Simulation summary

Crystal; Case; Method; Remark; Result
otherwise H-passivated Si(001)-2×1 surface with rebonded SB steps; reaction CH3* + H* → CH4(g) (recombinative desorption) at the two atoms of the upper terrace's last dimer (Ge-CH3 and Ge-H), 4.73 nm² cell; transition-state theory on HSE06-D3(BJ)//r2SCAN+rVV10 with a ωB97M-V cluster correction; r2SCAN+rVV10 missed its lab check on barriers; "log₁₀ of the first-order rate constant for barrier crossing at 400 °C, in s⁻¹ -6.3; log₁₀ of the first-order rate constant for barrier crossing at 600 °C, in s⁻¹ -1.8; log₁₀ of the first-order rate constant for barrier crossing at 800 °C, in s⁻¹ 1.1; log₁₀ of the first-order rate constant for barrier crossing at 1000 °C, in s⁻¹ 3.1"
otherwise hydrogen-covered silicon (001)-(2×1) surface; "reaction C2H4(g) → C2H4* (addition to dangling bonds; one C atom bonds to each site) at the two atoms of one dimer (bare Si and bare Si), 2.36 nm² cell"; transition-state theory on HSE06-D3(BJ)//r2SCAN+rVV10 with a ωB97M-V cluster correction; r2SCAN+rVV10 missed its lab check on barriers; "base-10 logarithm of the rate constant (s⁻¹) at 800 °C, with the adsorbed state as the initial state 11.4; base-10 logarithm of the rate constant (s⁻¹) at 1000 °C, with the adsorbed state as the initial state 11.6"
a-SiO2 surface, OH coverage 4.1 nm⁻²; "reaction O-H* + (O)2SiHCl* → (O)3SiH* + HCl (later ligand exchange; following O-H* + SiHCl3 → O-SiHCl2* + HCl and then O-H* + O-SiHCl2* → (O)2SiHCl* + HCl; the grafted Si is bonded to two O of the surface), 1.45 nm² cell"; transition-state theory on ωB97M-V//r2SCAN+rVV10 with a CCSD(T) cluster correction; "r2SCAN+rVV10 missed its lab check on barriers; may be largely strain; one patch of a glass that a learned potential made"; "log₁₀ of the first-order rate constant for barrier crossing at 100 °C, in s⁻¹ -17.0; log₁₀ of the first-order rate constant for barrier crossing at 200 °C, in s⁻¹ -10.8; log₁₀ of the first-order rate constant for barrier crossing at 300 °C, in s⁻¹ -6.7; log₁₀ of the first-order rate constant for barrier crossing at 400 °C, in s⁻¹ -3.9"
AlN(10-10) surface with one terminal Al-F bond per top-layer Al and one terminal N-H bond per top-layer N; etch step *AlF + *N + HF(g) + H2O(g) → *AlF-F + *N-H + H2O(g) (HF splitting its H-F bond over AlF and N, with H2O as the proton's relay), 0.93 nm² cell; transition-state theory on HSE06-D3(BJ)//r2SCAN+rVV10; "not checked against measurements; the products lie above the transition state"; "log10 of the forward rate constant (s⁻¹) at 25 °C, starting from the adsorbed reactant -29.5; log10 of the forward rate constant (s⁻¹) at 250 °C, starting from the adsorbed reactant -12.4; log10 of the forward rate constant (s⁻¹) at 600 °C, starting from the adsorbed reactant -3.3"